phosgenite-type Pb₂CO₃Br₂ | WC | effective mass of electrons 0.52 m0
monoclinic B₃Al₂P₅ (C2) | DFT-PBE | effective mass of electrons 0.35 m0
orthorhombic Ba₃ZrSn₂O₉ (Cmmm) | DFT (r2SCAN) | effective mass of electrons 0.33 m0
tetragonal Al₇As₆Sb (I4̄m2) | DFT (r2SCAN) | effective mass of electrons 0.35 m0
orthorhombic TiGeO₄ (Pmmm), -1% uniaxial strain parallel to [100] | WC | effective mass of electrons 0.48 m0
rhombohedral double perovskite Ba₂BiTaO₆, (0001) in-plane biaxial strain of -1% | DFT-PBEsol | effective mass of electrons 0.48 m0
cubic BeBi₃PS₄ (P4̄3m) | revTPSS (remark: doubtful) | effective mass of electrons 0.34 m0
trigonal In₃GaSe₃S (P3m1), (0001) in-plane biaxial strain of +0.5% | PBE+D3(BJ) | effective mass of electrons 0.08 m0